Simulation summary

crystal & symmetry & functional & remark & excess of the least direct gap over the band gap by DD-r2SCANH [eV] \\
\hline
CdAl3Sb3Se & R3m, #160 & DD-r2SCANH with spin-orbit coupling & - & 0.12 \\
InSnBr4 & C2/m & DD-r2SCANH with spin-orbit coupling & - & 0.32 \\
KLiTlGaF6 & F-43m, #216 & DD-r2SCANH with spin-orbit coupling & - & 0.08 \\
YCdAsSe & P3m1, #156 & DD-r2SCANH with spin-orbit coupling & - & 0.47 \\
antifluorite potassium monoxide & - & DD-r2SCANH & - & 0.55 \\
TaO(AsO4) & Cmc21, #36 & DD-r2SCANH with spin-orbit coupling & - & 0.00 \\
RaAgAuGeS4 & C2, #5 & DD-r2SCANH with spin-orbit coupling & - & 0.10 \\
neodymium hafnate pyrochlore & - & DD-r2SCANH & 4f levels left out & 0.00 \\